Calculated properties

an unsupported (101) nanosheet comprising 5 cationic layers of t-Hf0.5Zr0.5O2 (P42/nmc) (3.6 × 3.6 × 5.2 Å cell setting, Hf/Zr ordered in alternate layers, substitutional NH on 4 O site(s) per 45 Å² of each surface) was studied in r²SCAN+rVV10 (remark: not checked against measurements), where its absolute in-plane polar displacement of the cations with respect to the anions at mid-film equals 0.076 Å.
Mg solute at the Σ9(114)[1-10] STGB in fcc Rh (Rh substitutional site, 1.1 Å off the boundary plane, 1 solute/1.23 nm²) was studied in r2SCAN (remark: this method missed its lab check), where its segregation energy relative to a substitutional site in bulk Rh (negative = favorable segregation) equals -0.30 eV.
a short-circuited WN(0001)/Zn0.67Mg0.33O(0001)/WN(0001) capacitor with a wurtzite film and N-terminated electrodes (8 cation planes thick, ordered alloy with zigzag chains of the rarer cation, NiAs-type WN strained to fit the film, abrupt single-domain model, planes numbered from the interface P points away from) was studied in r²SCAN+rVV10 (remark: not checked against measurements; an electrode reconstructed), where its avg. cation Bader charge, cation plane no. 7 equals 1.41 e and its avg. cation Bader charge, cation plane no. 8 equals 1.43 e.
The band of the O-H stretch of weakly hydrogen-bonded OH bonded to Si (one mode per cell) at the reacting site before the step O-Ru(C5H5)* + H2O + H2O → O-Ru(OH)* + CpH + H2O (earlier: RuCp2 binds at O-H and loses Cp as CpH) on α-cristobalite SiO2(101) with 4.9 single silanols per nm² (1.6 nm² cell) was studied in r²SCAN+rVV10 (remark: such values missed their lab check in r2SCAN+rVV10; rough for a hydrogen-bonded group), where its anharmonic wavenumber ν̃_anh (Morse approximation) equals 3484 1/cm.
Within r²SCAN molecular dynamics, the recoil ejection of O from the surface of reconstructed bare monoclinic ZrO2(001) (1.07 nm² slab at 0 K, outermost O with 2 bonds to substrate Zr, launched at 10.22 eV along the outward normal, single run) is found to have a peak pull-back force F_max(O) of 6.17 eV/Å, an O height change z − z_0 at the peak restoring force of 0.89 Å, an off-normal flight angle at the point of O escape of 22 °, a kinetic energy of the outgoing oxygen atom transverse to the surface normal as it comes free of 0.09 eV, a kinetic energy of the substrate when O clears the surface of 0.26 eV and a largest displacement of any substrate atom when the oxygen atom breaks free of the surface of 0.25 Å.
The band of the bend of NH bonded to two Si (the highest in wavenumber of 3 such; one mode per cell) at the reacting site after the step N-HfCl3* + NH3 → N-HfCl2(NH2)* + HCl (earlier: HfCl4 binds at N-H and loses Cl as HCl) on (0001) surface of β-Si3N4 bearing 6.0 NH2 and 6.0 NH per square nanometer (1.5 nm² surface cell) was studied in PBEsol (remark: such values missed their lab check in r2SCAN+rVV10; the product may have lower forms), where its harmonic normal-mode frequency equals 1267 1/cm.
Within rev-vdW-DF2//r²SCAN+rVV10, WCl5 on the fully Si–Cl terminated Si(111) surface (0.87 intact molecules per nm²) (remark: not checked against measurements) is found to have an adsorption energy, defined as E(adsorbate/surface) − E(surface) − E(free adsorbate) of -0.33 eV.
inward diffusion of F at the Si-terminated hexagonal MoSi2(10-11) surface (the most weakly bound atom of an adsorbed layer of 9.8 F atoms/nm² (7 per cell), with the others left on the surface, from its most stable site on the surface to that up to 2.15 Å deep) was studied in r²SCAN+rVV10 on rescaled rev-vdW-DF2 geometries (remark: not checked against measurements; metastable, as a structure with a displaced host atom lies lower; a whole plane shifted sideways, so it may depend on the slab's size; the saddle leads to a state with another adatom moved; not the effective barrier, as the route passes a lower minimum that would trap the atom), where its transition-state energy relative to the initial state, excluding zero-point energy equals 4.19 eV.
Within DD-RSH-CAM, the Pt_i defect in zinc-blende BN (remark: this charge state isn't settled) is found to have a shortest Pt–N separation, defect charge +3 of 1.86 Å.
The N_P-V_Ga associate in zinc-blende GaP (q = -2, S = 1/2, approximately C1 symmetry) was studied in PBEsol on HSE06 geometries, where its total spin population on the Ga atoms equals 0.14 electrons, its total spin population on the N atoms equals 0.00 electrons and its total spin population on the P atoms equals 0.86 electrons.
the reaction Si3H8* → SiH3SiHSiH3* + H* on Ni-terminated δ-Ni2Si(100) (axes b < a < c) precovered with 13.4 Si per nm² (1.05 nm² cell) was studied in harmonic transition-state theory on rev-vdW-DF2 (remark: this method missed its lab check on clean surfaces' barriers; the surface itself rearranges), where its log10 of the reverse rate constant in s⁻¹ at 300 °C, per site at unit coverages equals -2.7.
gaseous SbH2(NHtBu) (name: (tert-butylamido)dihydridoantimony) was studied in binary-encounter-Bethe (BEB) theory on Hartree-Fock orbitals with an ωB97M-V threshold (remark: not checked against measurements), where its total electron-impact ionization cross section at 10 eV equals 0.402 Å², its total electron-impact ionization cross section at 12 eV equals 1.19 Å², its total electron-impact ionization cross section at 15 eV equals 3.03 Å², its total electron-impact ionization cross section at 20 eV equals 7.11 Å², its total electron-impact ionization cross section at 30 eV equals 13.0 Å² and its total electron-impact ionization cross section at 50 eV equals 17.5 Å².
Within r²SCAN on r²SCAN+rVV10 geometries, the reaction Al-O + H2 → Al-H + H-O of one molecule with one Al-O bond in amorphous phase of Al2SiO5 (for cleavage of one 1.92 Å bond selected for a low transition-state energy, where the attacked Al has 5 O neighbors and the departing O has 3 Al neighbors, with angles of 124° and 127° to the bond at that O) (remark: not checked against measurements; a learned potential made the glass; the search is unsure in glasses with a metal) is found to have an initial-state energy (molecule next to the bond) referenced to the free gas and the bare glass of -0.09 eV.
Al(C2H5)3 adsorbed on the mixed aluminum/iridium-terminated (110) face of IrAl already covered with 6.8 chlorine atoms per square nanometer (supercell area of 1.02 nm²) was studied in optB88-vdW//rev-vdW-DF2 (remark: the same calculation in rev-vdW-DF2 missed its lab check on clean surfaces; an adsorbed state may be short-lived; it may split as it lands), where its energy of adsorption (negative = exothermic) equals -1.48 eV.
subsurface sulfur occupying an interstitial position in Al-terminated Al3Ta(110) (S: 1.4 at./nm², strongest-binding site 2.15–5 Å deep) was studied in r²SCAN+rVV10 on rescaled rev-vdW-DF2 geometries (remark: the same calculation in rev-vdW-DF2 missed its lab check on pure metals; metastable, as a structure with a displaced host atom lies over 1 eV lower), where its energy of absorption of sulfur with respect to gaseous H2S minus H2 (negative when exothermic) equals 3.97 eV and its E − E(S on surface) equals 5.90 eV.
An O atom (bonded to 4 In; 3.32 Å from the defect) at interstitial H (charge +1; as a hydroxyl; nearest metals In at 2.5 Å, In at 2.6 Å, In at 2.7 Å, In at 2.8 Å and In at 3.2 Å) in a-InZnO (In:Zn = 5:1) was studied in r2SCAN (remark: such values missed their lab check; a learned potential made the glass), where its C_Q(¹⁷O) equals 1.46 MHz and its asymmetry parameter η of the electric field gradient tensor equals 0.35.